Sr2Pd3Zn5 (space group Ibam) / r²SCAN / number of electrons in occupied 4d states per Pd atom: 9.7 / centre of gravity of the occupied Pd 4d states with respect to the Fermi energy: -3.03 eV / number of electrons in occupied 3d states per Zn atom: 10 / centre of gravity of the occupied Zn 3d states with respect to the Fermi energy: -7.38 eV
Ni6ZnAl (space group P-6m2) / r²SCAN / number of electrons in occupied 3d states per Ni atom: 8.9 / centre of gravity of the occupied Ni 3d states with respect to the Fermi energy: -2.04 eV / number of electrons in occupied 3d states per Zn atom: 10 / centre of gravity of the occupied Zn 3d states with respect to the Fermi energy: -7.26 eV / number of electrons in occupied 3p states per Al atom: 2.6 / centre of gravity of the occupied Al 3p states with respect to the Fermi energy: -4.20 eV
La3Ir2PdSn3 (space group P-62m) / r²SCAN / number of electrons in occupied 5d states per La atom: 2.2 / centre of gravity of the occupied La 5d states with respect to the Fermi energy: -2.54 eV / number of electrons in occupied 4f states per La atom: 0.2 / centre of gravity of the occupied La 4f states with respect to the Fermi energy: -1.69 eV / number of electrons in occupied 5d states per Ir atom: 8.1 / centre of gravity of the occupied Ir 5d states with respect to the Fermi energy: -2.23 eV
GeVO2 (space group C2/m) / r²SCAN+U / number of electrons in occupied 2p states per O atom: 5.0 / centre of gravity of the occupied O 2p states with respect to the Fermi energy: -5.05 eV